Calculated properties

crystal, space group, system, functional, remark, result
C₅H₈F₄N₂O, "C2/c, monoclinic", -, DD-r²SCANH, -, calculated E_g 9.39 eV
Sc₂Te₂Se, "Immm, orthorhombic", -, r²SCAN, -, calculated E_g 0.00 eV
VBAsO, P4/nmm, -, TM, -, 589 nm reflectivity 41.68 %; refractive index at 589 nm 3.406; absorption index k at 589 nm 1.987; refractive index at 193 nm 1.538; absorption index k at 193 nm 1.896
TaPd2Ni, I4/mmm, -, SCAN+rVV10, -, electronic density of states near the Fermi level (within about 0.2 eV) 0.360 states/eV per atom; average band velocity magnitude at E_F 4.925 10⁵ m/s
Cr₄Zn₂CAs, "P3̄m1, trigonal", -, WC, -, magnetic moment 0.00 μ_B/atom
Ag₄CuAuNb₂Te₈, "I4̄m2, tetragonal", at 1.5 gigapascals, MACE-MPA-0+D3(BJ) (machine-learned potential), -, V/N 28.1 A^3/atom
Mo₂InC, "R3m, rhombohedral", -, GAM, -, electronic density of states near the Fermi level (within about 0.2 eV) 0.613 states/eV per atom; average band velocity magnitude at E_F 4.251 10⁵ m/s
ZrWSe₂Te₂, "P3̄m1, trigonal", -, r²SCAN, -, electronic density of states near the Fermi level (within about 0.2 eV) 0.438 states/eV per atom
TiAl2, I41/amd, at 10 GPa, vdW-DF-cx, -, electronic density of states near the Fermi level (within about 0.4 eV) 0.424 states/eV per atom
Sr₄Ru₂CoNiSi₄, "P1, triclinic", -, r²SCAN, -, V/N 24.2 A^3/atom
TlMgSbBr₆, "P3̄1c, trigonal", -, r²SCAN, -, hole eff. mass (directional harmonic avg.) 1.044 m0; energy difference ΔE with respect to the P312 ordered configuration -0.027 meV per atom
Nb₆AlAu, "Pm3̄, cubic", -, HSE, -, electronic density of states near the Fermi level (within about 0.2 eV) 1.260 states/eV per atom
Pd3Mg, I4/mmm, -, MACE-MPA-0 (machine-learned potential), -, V/N 15.8 A^3/atom
Ti₂RhCu₃Al₂, "P3m1, trigonal", -, HSE, -, E_form -0.43 eV/atom
BaOsF₆, "R3̄m, rhombohedral", -, SevenNet-l3i5 (machine-learned potential), -, V/N 15.7 A^3/atom
Hf₃PtS₆Se₂, "C2/m, monoclinic", -, r²SCAN+rVV10, -, density ρ 6.797 g cm⁻³; average distance from each atom to its closest neighbor 2.503 angstrom; length of lattice vector a 24.13 angstrom; unit-cell edge length b 3.638 angstrom; unit-cell parameter c 6.206 angstrom; lattice angle β of the conventional cell 104.2 degrees
Zr4VB3N2, R-3m, -, GGA-PBEsol, -, density ρ 6.431 g cm⁻³; average distance from each atom to its closest neighbor 2.275 angstrom; length of lattice vector a 3.258 angstrom; unit-cell parameter c 40.14 angstrom; mean B-site bond distance (CN = 6) 2.315 angstrom
PbTaNO2, P4/mmm, -, HSEsol, -, calculated E_g 1.13 eV
PtBi₂SnO₆, "R3, rhombohedral", using the PtIn₂SnO₆ cell parameters, GGA-PBEsol, -, electronic density of states near the Fermi level (within about 0.2 eV) 0.348 states/eV per atom
Ti6W5Al, Immm, +3% uniaxial strain along [100], PBEsol+DMFT, -, calculated E_g 0.00 eV
VS2H, R3m, +2% uniaxial strain along [1-100], rVV10, -, "hole eff. mass (directional harmonic avg.) 2.580 m0; energy relative to the unstrained structure 2.907 meV per atom; uniaxial stress (+ tensile, − compressive) 3.375 GPa"
Mn₃FeNi₄, "P4/mmm, tetragonal", -, r²SCAN, without LO-TO splitting, highest Γ-point phonon frequency 272 cm⁻¹
Ag₂Al₂S₂TeSe, "P1, triclinic", "ordered, space group P1, 50% unlike pairs", DFT-LDA, doubtful: it includes the strain energy of another functional's geometry, relative energy vs. the P1 ordering with 67% heteroatomic pairs 147.9 meV per atom
HfZrTiN₃, "Cm, monoclinic", -, LAK, doubtful: it includes the strain energy of another functional's geometry, energy difference ΔE with respect to the P2/m ordered configuration -7.642 meV per atom